Calculated properties

formula & symmetry & case & functional & result \\
\hline
BaLiTeF & P4/nmm & -1.6% biaxial strain parallel to (110) & DFT (PBEsol) & strain perpendicular to the (110) plane 1.359 % \\
CrSeO$_4$ & C2/c & - & TPSS & theoretical bandgap 0.81 eV \\
W3Ge2Si4 & Cm & - & DFT (r2SCAN) & lattice parameter along the a axis 8.567 angstrom; b 3.249 angstrom; unit-cell parameter c 9.760 angstrom; density 10.69 g/cm3; avg. NN distance r$_{NN}$ 2.604 angstrom; lattice angle β of the conventional cell 112.3 deg \\
CdAl$_2$O$_4$ & I$\bar{4}$ & P = 4 GPa & DFT (PBEsol) & average volume per atom 12.9 Å³ per atom \\